Within GGA-PBEsol, a Bi atom occupying a Ca lattice site (Bi_Ca) (site 1 of 2) in calcium molybdate (space group C2/m) (1 in 4) is found to have a lattice parameter a of 10.55 Å, a b-axis length of 10.47 Å, a c-axis lattice parameter of 7.377 Å, an average distance from the dopant site to its 6 nearest neighbors of 2.594 Å and a volume change per atom of 1.096 %. A Sb atom occupying a Mg lattice site (Sb_Mg) in gamma-magnesium orthosilicate (1 in 16) was studied in GGA-PBEsol, where its net spin magnetization integrated over the cell equals 1 μ_B and its largest local magnetic moment (spin contribution) equals 0.181 μ_B. The (10-10) surface of BaCrS3 (space group P63/mmc) (5.7 Å film) was studied in r²SCAN, where its electron work function equals 4.24 eV. Within GGA-PBEsol, Ba₃Mn₃Zn₃Se₈S (space group P1) (middle pair) (remark: not the ground state) is found to have a theoretical width of the largest electronic gap close to EF of 0.275 eV and a theoretical HOMO-LUMO gap of 0.275 eV. The (1 0 1) surface of ErV₂Ga₄ intermetallic (space group I4/mmm) (4.0 Å film) was studied in GGA-PBEsol, where its net spin moment equals 0.37 μB/atom. Within rev-vdW-DF2+U+SOC, the (0 1 0) surface of tantalum vanadium oxide Ta₂VO₆ (space group C2/m) (3.7 Å film) is found to have a net spin moment of 0.33 μB/atom. MgZnS2 (space group Pnma) was studied in HSE, where its ΔHf equals -1.20 eV per atom. Within PET-OMat-S+D3(BJ) (machine-learned potential), Al₂Ga₂Se₄TeS (space group P1) is found to have a Voigt–Reuss–Hill shear modulus of 18.59 GPa, an aggregate Young's modulus Y (VRH) of 45.64 GPa, a maximum zone-centre vibrational frequency of the computational cell of 460.2 cm-1, a mixing energy relative to Ga₄Se₄TeS and Al₄Se₄TeS in the Pmm2 structure of 1.217 meV/atom, a Poisson's ratio (Voigt–Reuss–Hill average) of 0.228 and a polycrystalline longitudinal elastic wave velocity vl of 3.598 km/s. A freestanding sheet of SnPtSSe₃ (space group Cm) (1 layer) was studied in rev-vdW-DF2 (remark: doubtful), where its electron affinity χ equals 5.00 eV. Within HLE17, the beryllium zinc telluride BeZnTe₂ (space group Pna2₁) is found to have a hole conductivity effective mass (directional harmonic mean) of 0.406 m0. Within HSE, Ga₅P₃As₂ (space group Imm2) is found to have a volume of 21.4 A^3/atom. KHBr₂ (space group I4/mcm) was studied in HISS+SOC, where its me* equals 0.36 m0.